TaPdCuIn [F-43m] by PET-OMat-S (machine-learned potential) => ΔEf -0.06 eV/atom
NiAgGa4 [P4/mmm], -3% uniaxial strain along [001] by GGA-PBEsol => calculated band gap Eg 0.00 eV
BiTeSe3 [P21/m] by BEEF-vdW => mean density of states in a window of roughly ±0.2 eV centred on EF 0.430 states/eV per atom
cesium indium iodide CsIn4I5 [No. 166] by PBEsol0 => lowest zone-center optical phonon frequency (negative if imaginary) 24.11 cm-1
Mg2N4SbTl [No. 31] by evGW@r²SCAN => calculated band gap Eg 1.68 eV
Pt3Cu2 [R-3m] by TM (remark: doubtful: the cell isn't fully relaxed) => volume per atom 13.8 A^3/atom
C10H4Bi2S2 [No. 14], +2% isotropic strain within the (001) plane by rVV10 => mean density of states in a window of roughly ±0.4 eV centred on EF 0.114 states/eV per atom, energy difference ΔE with respect to the unstrained lattice 2.044 meV/atom, average in-plane stress (tensile positive) 1.116 GPa
Kr [No. 225] by mBEEF (remark: doubtful) => orientationally averaged effective hole mass (harmonic average) 2.906 m_e
Hg2PoTe [No. 123] by GGA-PBEsol (remark: without LO-TO splitting) => highest optical phonon frequency at Γ 115 cm-1
Ge6Se3SnTe4 [No. 160], +0.75% isotropic strain within the (0001) plane by r²SCAN+rVV10 => a-axis lattice constant 4.139 Å, c-axis length 73.73 Å, ρ 5.928 g/cm3, ⟨dNN⟩ 2.787 Å, shortest Se–neighbor distance in the first coordination shell 2.693 Å, maximum distance from Se to its first-shell neighbors 3.106 Å
MnAu5 intermetallic [No. 38] by r2SCAN meta-GGA (remark: not the ground state) => magnetization M 0.76 Bohr magnetons per atom
W [Pm-3n] by DFT-LDA (remark: doubtful) => mean density of states in a window of roughly ±0.2 eV centred on EF 0.368 states/eV per atom
ordered Mg0.25Hg0.75S0.5Se0.5 [No. 160] by HSE06 hybrid DFT => ΔEf -0.56 eV/atom
C4H6N2O4 [No. 2], under an applied pressure of 3 GPa by rVV10 (remark: doubtful) => conduction-band effective mass 4.16 m_e
calcium palladium arsenide Ca2Pd3As [No. 166] by r2SCAN meta-GGA => volume per atom 18.8 A^3/atom
rubidium lead chloride RbPbCl3 [No. 140] by GGA-PBEsol => energy relative to the R-3c phase -0.27 meV/atom
Al7AsSb6 [No. 119] by GGA-PBEsol => Debye temperature (elastic) 291.7 K
indium telluride In5Te6 [No. 12] by HSE06 hybrid DFT => ΔEf -0.36 eV/atom
titanium fluoride TiF3 [No. 221] by PBEsol+SOC => mean density of states in a window of roughly ±0.2 eV centred on EF 0.541 states/eV per atom, maximum atom-resolved spin moment 0.913 μB, maximum absolute local orbital moment 0.026 μB
ordered AlTe0.5S0.5 [No. 123], with the lattice vectors of Ga2TeS by r2SCAN meta-GGA => ⟨dNN⟩ 2.789 Å, average Al-site bond length (6 nearest neighbors) 2.791 Å
TlCoCl3 [P63/mmc], spins up-up-down-down by GGA-PBEsol => maximum atom-resolved spin moment 2.349 μB, E − E(parallel-spin start) 28.92 meV per Co atom, mean density of states in a window of roughly ±0.4 eV centred on EF 0.748 states/eV per atom
Si2H2Cl4 [P21/c], at 2 GPa by DFT-LDA => volume per atom 18.2 A^3/atom
ZrNbMn2 intermetallic [No. 123] by SevenNet-0 (machine-learned potential) => ΔEf -0.09 eV/atom
Ta3W2CN4 [P3m1] by GGA-PBEsol => volume per atom 10.5 A^3/atom
Pt2Ni3Al5 intermetallic [No. 12], +3% isotropic strain within the (001) plane by r²SCAN+SOC => mean density of states in a window of roughly ±0.2 eV centred on EF 0.386 states/eV per atom
tungsten cobalt nickel silicide WCo4NiSi9 [No. 160] by r2SCAN meta-GGA => ΔEf -0.34 eV/atom
Cu2In2O2SSe [P4mm], on the lattice of Cu2Bi2O2SSe by HSE06+D3(BJ) => mean density of states in a window of roughly ±0.2 eV centred on EF 0.120 states/eV per atom
MgIrRhAl intermetallic [No. 216] by GGA-PBEsol => mean density of states in a window of roughly ±0.2 eV centred on EF 0.261 states/eV per atom, average band velocity magnitude at EF 9.435 10⁵ m/s
zirconium titanium tin sulfide ZrTi2SnS8 [No. 12] by r2SCAN meta-GGA => shortest S–neighbor distance in the first coordination shell 2.449 Å, maximum distance from S to its first-shell neighbors 2.568 Å
Ta4Rh intermetallic [No. 87], +3% isotropic strain within the (001) plane by WC => mean density of states in a window of roughly ±0.2 eV centred on EF 0.879 states/eV per atom
Ta4Ru5Ag [C2/m] by GGA-PBEsol => calculated band gap Eg 0.00 eV
ordered In0.2Al0.8As0.8Sb0.2 [No. 119] by HSE06 hybrid DFT => volume per atom 25.1 A^3/atom